Calculated properties

| formula | symmetry | theory | result |
|---|---|---|---|
| La2InSe | Cmcm | r2SCAN+rVV10 | compression modulus 61 GPa |
| Au1 Ba2 Ge4 Pt3 | P-4m2, No. 115 | r2SCAN | interband part of Im ε(ω) at a photon energy of 3 eV 6.4; interband part of Im ε(ω) at a photon energy of 5 eV 7.0 |
| Al1 Mn6 Si1 | P4/mmm, No. 123 | r2SCAN | modulus of rigidity (G) 87.3 GPa; Young modulus 213 GPa; Poisson's ratio 0.22; mass density 6.30 g/cm^3; bulk modulus of elasticity 125 GPa; universal elastic anisotropy index 0.87 |
| La1 Sb1 Y1 | P4/nmm, No. 129 | r2SCAN+rVV10 | real part of the relative permittivity at 633 nm 5.2; imaginary relative permittivity (2nk) at 633 nm 11 |
| Cu4 Sn2 Zr3 | P-62m, No. 189 | r2SCAN | formation energy per atom -0.31 eV/atom |
| Al3 Ba3 Si2 | Cmcm, No. 63 | r2SCAN | bulk resistivity times mean free path along the axis where the product is largest 128 ×10⁻¹⁶ Ω m² |
| Cu1 S6 Tl2 | C2/c, No. 15 | r2SCAN+rVV10 | Fermi-level density of states 0.32 per eV per atom |
| FeC₆H₂O₄N₂·2H₂O | P-1, No. 2 | r2SCAN+rVV10 | elastic stiffness C24 2.4 GPa; elastic stiffness C25 -8.0 GPa; elastic stiffness C26 -8.6 GPa; elastic stiffness C34 -16.2 GPa; elastic stiffness C35 -41.4 GPa; elastic stiffness C36 -4.7 GPa |